Task: estimate the r2SCAN on HSE06 geometries result for Be_Al-Ge_Al in wurtzite aluminum nitride (charge +1, spin 1/2, about C1 symmetry, nucleus: Al with 4 N at 1.87 to 1.90 Å, 1.89 Å from the atom with the most spin) (remark: the isotropic part lacks core polarization).
Answer: isotropic ²⁷Al HFCC -26.7 MHz and ²⁷Al anisotropic hyperfine constant b (A∥ = a + 2b) 0.74 MHz

Task: estimate the r2SCAN on HSE06 geometries result for Mg_Al-Si_Al in theta-alumina (charge +1, spin 1/2, on the Al site with 4 O at a mean 1.77 Å and the Al site with 6 O at a mean 1.93 Å, about C1 symmetry, nucleus: Al with 6 O at 1.87 to 1.96 Å, 1.96 Å from the atom with the most spin) (remark: HSE06, which gave the structure, may spread the hole too far; the isotropic part lacks core polarization).
Answer: isotropic ²⁷Al HFCC -13.3 MHz and ²⁷Al anisotropic hyperfine constant b (A∥ = a + 2b) 0.64 MHz